First-principles data

## orthorhombic Sr8S2TeSe5 in Immm
HSEsol results
remark: doubtful: it includes the strain energy of another functional's geometry
Sr4SSe3–Sr4STe3 mixing energy (Cmmm endmembers as reference): 5.473 meV atom⁻¹